Calculated properties

Calculations on a (101) slab of tetragonal CaIr2Si2 (P4/nmm, no. 129) with DFT-r2SCAN yield a surface energy of 1.67 J m-2.

With DFT-r2SCAN, we obtain for a (001) slab of orthorhombic VZn (Cmme, no. 67) a surface energy of 1.27 J m-2.

With DFT-r2SCAN, we obtain for the (310) surface of Hf4ZrN4 (I4/m) a surface energy of 1.69 J m-2.

With r2SCAN+rVV10, we obtain for a (120) slab of orthorhombic Zn4Sb2Te3 (P222_1, no. 17) a surface energy of 0.40 J m-2.

Calculations on a (0001) slab of rhombohedral Rh6Pt3Sn (R-3m, no. 166) with DFT-r2SCAN yield a surface energy of 1.04 J m-2.

Calculations on a (20-25) slab of rhombohedral Cd4Ta3SbO14 (R-3m, no. 166) with DFT-r2SCAN yield a surface energy of 1.54 J m-2.

Calculations on the (10-11) surface of SF6 (P-3m1) with r2SCAN+rVV10 yield a surface energy of 0.11 J m-2.

With DFT-PBEsol, we obtain for a (001) slab of tetragonal CaCu3Ga (I4mm, no. 107) a surface energy of 1.14 J m-2.

With DFT-r2SCAN, we obtain for a (112) slab of orthorhombic Cs2Li2CuGaS4 (Ibam, no. 72) a surface energy of 0.39 J m-2.

Calculations on a (0001) slab of trigonal Zr2N2Te (P-3m1, no. 164) with DFT-r2SCAN yield a surface energy of 0.67 J m-2.

Calculations on a (11-21) slab of hexagonal Fe6Ge2P (P-62m, no. 189) with DFT-r2SCAN yield a surface energy of 1.25 J m-2.

With DFT-r2SCAN, we obtain for a (110) slab of cubic Ni6IrCu (Fm-3m, no. 225) a surface energy of 2.47 J m-2.